* Ti$_{2}$CoCu (I4/mmm, #139): PET-OMat-S (machine-learned potential) bulk modulus 129 GPa
* Mo4GaTe4Se4 (F-43m): SevenNet-0 (machine-learned potential) formation energy -0.54 eV/atom
* MnNb$_{2}$S$_{4}$Se$_{2}$ (P3m1, #156), magnetic ordering: ferromagnetic: rVV10 net magnetic moment 0.36 μB/atom
* Sr2MgO2I2 (C2/m), -1% biaxial strain in the (001) plane: HSE06 longest distance from Mg to its first shell of neighbours 1.891 Å, strain normal to the (001) plane 1.154 %
* Fe$_{3}$Co$_{3}$Pd$_{4}$ (P3m1, #156): PBEsol+DMFT largest lasting moment of a d shell in the paramagnet 2.558 μB, largest instantaneous moment of a d shell 2.809 μB
* Pt$_{9}$AuSn$_{2}$ (P4/mmm, #123), ε$_{biax}$ = +3% in the (001) plane: r²SCAN (remark: doubtful) energy relative to the unstrained cell 13.76 meV/atom
* Cd$_{4}$STe$_{3}$ (R3m, #160): PBEsol density 5.656 g/cm³, mean distance to the nearest neighbour 2.702 Å, lattice constant a 4.476 Å, lattice constant c 43.88 Å, mean distance from the Cd site to its 4 nearest neighbours 2.746 Å
* TiNi6Ga (P4/mmm): r²SCAN formation energy -0.38 eV/atom